Q: What does r²SCAN give for V2Ni8AlGa [P-1, no. 2]?
A: The density is 8.241 g/cm3, the ⟨dNN⟩ is 2.461 Å, the lattice parameter a is 4.406 Å, the b is 5.158 Å, the c is 6.503 Å and the avg. distance from Al to its 12 NNs is 2.514 Å.

Q: What does MACE-MPA-0 (machine-learned potential) give for Sc3Zr3MnBi2 [P-62m, no. 189]?
A: The average volume per atom is 23.1 A^3/atom.

Task: estimate the PBEsol result for Mn substituting for Fe (site 2 of 3) in Fe7Ni [P4/mmm] (1 in 28) (remark: doubtful).
Answer: lattice parameter a 4.884 Å, c 3.454 Å, average distance from the dopant site to its 12 nearest neighbors 2.444 Å and ΔV/V (per-atom volumes) 0.274 %

Task: estimate the PBEsol result for a neutral Ge-on-Si antisite defect (GeSi) (site 4 of 4) in SnSi7Ge8 [P-42m, no. 111] (32-atom cell, from the pure elements).
Answer: energy of formation -0.03 eV

Q: What does mBEEF give for a Mn atom occupying a Co lattice site (MnCo) in fct CoPt (12.5% Mn)?
A: The DOS near EF (about ±0.4 eV) is 0.742 states/eV per atom, the spin polarisation of the electronic states near the Fermi level is -51.58 %, the net spin magnetization integrated over the cell is 21.01 Bohr magnetons and the max. atomic spin moment ms is 3.887 Bohr magnetons.

Task: estimate the HSE06 result for a neutral Sr vacancy (VSr) (site 2 of 2) in Sr3Fe2SnO9 [P-3, no. 147] (45-atom cell, from the pure elements) (remark: doubtful: it includes the strain energy of another functional's geometry).
Answer: energy of formation 9.60 eV

Q: What does rVV10 give for a Sn atom occupying a Te lattice site (SnTe) in 1T-NbTe2 (12.5% Sn)?
A: The DOS near EF (about ±0.4 eV) is 0.707 states/eV per atom.

Task: estimate the r²SCAN result for a (101)-oriented surface of PdZrAs2 [P4/nmm, no. 129] (14.2 Å film).
Answer: ⟨dNN⟩ 2.609 Å, slab thickness d between the centres of the outermost atoms 13.85 Å and minimum interatomic distance 2.469 Å